Calculations on MgBe2HgTe4 (P-42m, #111) with MACE-MPA-0 (machine-learned potential) (remark: doubtful: the cell and its end members may not have kept one structure) yield an energy of mixing from Be3HgTe4 and Mg3HgTe4 in the P-43m structure of 21.78 meV/atom.